compound	space group	case	functional	remark	result
alpha-LiH2N	I-4	+2.25% shear strain between [001] and [110]	DFT-LDA	doubtful	directionally averaged hole effective mass (harmonic mean) 4.243 m₀
MgTiSe3	P4mm, no. 99	-	rev-vdW-DF2	doubtful	directionally averaged hole effective mass (harmonic mean) 0.699 m₀
Al2AsSb	R3m, no. 160	-	mBJ	-	directionally averaged hole effective mass (harmonic mean) 0.255 m₀
1T-hafnium disulfide	-	ε_biax = +1.5% in the (0001) plane	PBE+D3(BJ)	-	directionally averaged hole effective mass (harmonic mean) 0.663 m₀; E_strain 4.306 meV atom⁻¹; mean in-plane stress σ∥ (positive = tensile) 2.408 GPa
TiGeN2O	Cc	+1.5% shear strain between [001] and [100]	r2SCAN meta-GGA	-	directionally averaged hole effective mass (harmonic mean) 2.061 m₀; E_strain 0.281 meV atom⁻¹; stress in shear 0.388 GPa
MgZnHfSiO6	R3, no. 146	-	GGA-PBE	-	directionally averaged hole effective mass (harmonic mean) 1.458 m₀
ZrSnS3Se	P3m1, no. 156	-	r2SCAN+D3(BJ)	-	directionally averaged hole effective mass (harmonic mean) 0.342 m₀
GeSi3O8	C2	-0.8% uniaxial strain along [010]	GGA-PBEsol	-	directionally averaged hole effective mass (harmonic mean) 2.421 m₀; E_strain 0.313 meV atom⁻¹; uniaxial stress (tension positive) -0.354 GPa
W4SSe7	P3m1, no. 156	-	vdW-DF-C09	-	directionally averaged hole effective mass (harmonic mean) 0.895 m₀
cubic potassium aluminate	-	-	GGA-PBEsol	doubtful	directionally averaged hole effective mass (harmonic mean) 1.732 m₀
InPS3	C2/m, no. 12	fixed AgPS3 cell	mBJ	-	directionally averaged hole effective mass (harmonic mean) 1.084 m₀
Ca6As2Cl3Br3	Pmmm	-	GGA-PBEsol	-	directionally averaged hole effective mass (harmonic mean) 0.364 m₀